First-principles data

EAM (force field) gives Fe2Pd5 (No. 15) ([010] axis strained uniaxially by -0.8%) a strain energy of 0.442 meV/atom and a tension-positive uniaxial stress of -1.284 GPa.